We ran r2SCAN+DMFT at 600 K with a fixed double counting, paramagnetic, with an assumed rate for phonons on VFeCo4Ga2 (P4/mmm) (double counting: fixed, bands: r2scan, kelvin: 600) and found that its electrical resistivity at 600 K from dynamical mean-field theory is 169 μΩ-cm and its DMFT Seebeck coefficient at 600 K is -31.3 μV/K. When antiperovskite CuCo3N is calculated with r2SCAN+DMFT at 600 K with a fixed double counting, paramagnetic, with an assumed rate for phonons, the electrical resistivity at 600 K from dynamical mean-field theory is 61.5 μΩ-cm. We ran r2SCAN+DMFT at 600 K with a fixed double counting, paramagnetic, with an assumed rate for phonons on Fe4RhSi (P4/mmm) and found that its electrical resistivity at 600 K from dynamical mean-field theory is 123 μΩ-cm and its Seebeck coefficient S of the paramagnetic phase at T = 600 K from DMFT is 7 μV/K. When NiIrO4 (nickel iridium oxide) (Cmmm) is calculated with r2SCAN+DMFT at 600 K, paramagnetic, with an assumed rate for phonons (remark: with mostly assumed scattering), the electrical resistivity at 600 K from dynamical mean-field theory is 218 μΩ-cm. When intermetallic Mn3Al4 (Immm) is calculated with r2SCAN+DMFT at 600 K with a fixed double counting, paramagnetic, with an assumed rate for phonons, the electrical resistivity at 600 K from dynamical mean-field theory is 196 μΩ-cm and the DMFT Seebeck coefficient at 600 K is 7.3 μV/K. We ran r2SCAN+DMFT at 600 K with a fixed double counting, paramagnetic, with an assumed rate for phonons on intermetallic Tc3Fe13 (Amm2) and found that its electrical resistivity at 600 K from dynamical mean-field theory is 61 μΩ-cm and its DMFT Seebeck coefficient at 600 K is 2.1 μV/K. We ran r2SCAN+DMFT at 600 K with a fixed double counting, paramagnetic, with an assumed rate for phonons on intermetallic Mn4RuAl5 (Pmmm) and found that its electrical resistivity at 600 K from dynamical mean-field theory is 141 μΩ-cm and its DMFT Seebeck coefficient at 600 K is -10.6 μV/K. We ran r2SCAN+DMFT at 600 K with a fixed double counting, paramagnetic, with an assumed rate for phonons on Co3B (Pnma) and found that its electrical resistivity at 600 K from dynamical mean-field theory is 75 μΩ-cm. When L21 AlMnPd2 is calculated with r2SCAN+DMFT at 600 K with a fixed double counting, paramagnetic, with an assumed rate for phonons, the electrical resistivity at 600 K from dynamical mean-field theory is 62 μΩ-cm and the DMFT Seebeck coefficient at 600 K is 28.1 μV/K. When intermetallic Ti2Mn4Al3 (P-3m1) is calculated with r2SCAN+DMFT at 600 K with a fixed double counting, paramagnetic, with an assumed rate for phonons, the electrical resistivity at 600 K from dynamical mean-field theory is 203 μΩ-cm. When Fe13Si3 (iron silicide) (Pm-3m) is calculated with r2SCAN+DMFT at 600 K with a fixed double counting, paramagnetic, with an assumed rate for phonons, the electrical resistivity at 600 K from dynamical mean-field theory is 152 μΩ-cm and the DMFT Seebeck coefficient at 600 K is -15.7 μV/K. We ran r2SCAN+DMFT at 600 K with a fixed double counting, paramagnetic, with an assumed rate for phonons on Fe6Si2B (P-62m) and found that its electrical resistivity at 600 K from dynamical mean-field theory is 116 μΩ-cm. When Mn3As (manganese arsenide) (Cmcm) is calculated with r2SCAN+DMFT at 600 K with a fixed double counting, paramagnetic, with an assumed rate for phonons, the electrical resistivity at 600 K from dynamical mean-field theory is 231 μΩ-cm and the DMFT Seebeck coefficient at 600 K is -8.5 μV/K. When La2MgNi9 (R3m) is calculated with r2SCAN+DMFT at 600 K with a fixed double counting, paramagnetic, with an assumed rate for phonons (remark: with mostly assumed scattering), the electrical resistivity at 600 K from dynamical mean-field theory is 97 μΩ-cm. We ran r2SCAN+DMFT at 600 K with a fixed double counting, paramagnetic, with an assumed rate for phonons on TbMn6Sn4Ge2 (terbium manganese tin germanide) (P6/mmm) and found that its electrical resistivity at 600 K from dynamical mean-field theory is 232 μΩ-cm and its Seebeck coefficient S of the paramagnetic phase at T = 600 K from DMFT is -5 μV/K. When Fe4RhGe (P4/mmm) is calculated with r2SCAN+DMFT at 600 K with a fixed double counting, paramagnetic, with an assumed rate for phonons, the electrical resistivity at 600 K from dynamical mean-field theory is 122 μΩ-cm and the Seebeck coefficient S of the paramagnetic phase at T = 600 K from DMFT is 5 μV/K. When TiTa2O6 (titanium tantalum oxide) (P-1) is calculated with r2SCAN+DMFT at 600 K, paramagnetic, with an assumed rate for phonons (remark: with mostly assumed scattering), the electrical resistivity at 600 K from dynamical mean-field theory is 762 μΩ-cm. When intermetallic Co3Ni (P6_3/mmc) is calculated with r2SCAN+DMFT at 600 K with a fixed double counting, paramagnetic, with an assumed rate for phonons, the electrical resistivity at 600 K from dynamical mean-field theory is 39 μΩ-cm. When epsilon carbide (Fe3C) is calculated with r2SCAN+DMFT at 600 K with a fixed double counting, paramagnetic, with an assumed rate for phonons, the electrical resistivity at 600 K from dynamical mean-field theory is 86 μΩ-cm and the DMFT Seebeck coefficient at 600 K is 0.2 μV/K. We ran r2SCAN+DMFT at 600 K with a fixed double counting, paramagnetic, with an assumed rate for phonons on intermetallic Gd2Co3Ga9 (Cmcm) (remark: with mostly assumed scattering) and found that its electrical resistivity at 600 K from dynamical mean-field theory is 82 μΩ-cm and its DMFT Seebeck coefficient at 600 K is -20.9 μV/K. We ran r2SCAN+DMFT at 600 K with a fixed double counting, paramagnetic, with an assumed rate for phonons on intermetallic MnCo2Ga3 (P4/mmm) and found that its electrical resistivity at 600 K from dynamical mean-field theory is 147 μΩ-cm and its DMFT Seebeck coefficient at 600 K is -0.3 μV/K. When CuRuO4 (copper ruthenium oxide) (Pnc2) is calculated with r2SCAN+DMFT at 600 K, paramagnetic, with an assumed rate for phonons (remark: with mostly assumed scattering), the electrical resistivity at 600 K from dynamical mean-field theory is 160 μΩ-cm and the DMFT Seebeck coefficient at 600 K is 14.9 μV/K. We ran r2SCAN+DMFT at 600 K with a fixed double counting, paramagnetic, with an assumed rate for phonons on Fe4Co8Ga3Ge (iron cobalt gallium germanide) (R-3m) and found that its electrical resistivity at 600 K from dynamical mean-field theory is 195 μΩ-cm and its Seebeck coefficient S of the paramagnetic phase at T = 600 K from DMFT is -25 μV/K. When Co2MnAl (Fm-3m) (double counting: fixed, bands: r2scan, kelvin: 600) is calculated with r2SCAN+DMFT at 600 K with a fixed double counting, paramagnetic, with an assumed rate for phonons, the electrical resistivity at 600 K from dynamical mean-field theory is 178 μΩ-cm and the DMFT Seebeck coefficient at 600 K is 6.7 μV/K. When CuPtO2 (Pmmm) (double counting: following, bands: r2scan, kelvin: 600) is calculated with r2SCAN+DMFT at 600 K, paramagnetic, with an assumed rate for phonons (remark: with mostly assumed scattering), the electrical resistivity at 600 K from dynamical mean-field theory is 35 μΩ-cm and the DMFT Seebeck coefficient at 600 K is -10.7 μV/K. When intermetallic Mg3Ni2Ga (Fd-3m) is calculated with r2SCAN+DMFT at 600 K with a fixed double counting, paramagnetic, with an assumed rate for phonons (remark: with mostly assumed scattering), the electrical resistivity at 600 K from dynamical mean-field theory is 32 μΩ-cm and the DMFT Seebeck coefficient at 600 K is -27.6 μV/K. When intermetallic Mn3Fe2 (R-3m) is calculated with r2SCAN+DMFT at 600 K with a fixed double counting, paramagnetic, with an assumed rate for phonons, the electrical resistivity at 600 K from dynamical mean-field theory is 114 μΩ-cm and the Seebeck coefficient S of the paramagnetic phase at T = 600 K from DMFT is 1 μV/K. We ran r2SCAN+DMFT at 600 K with a fixed double counting, paramagnetic, with an assumed rate for phonons on MnCo3Ge2 (manganese cobalt germanide) (P-3m1) (double counting: fixed, bands: r2scan, kelvin: 600) and found that its electrical resistivity at 600 K from dynamical mean-field theory is 133 μΩ-cm and its DMFT Seebeck coefficient at 600 K is -39.7 μV/K.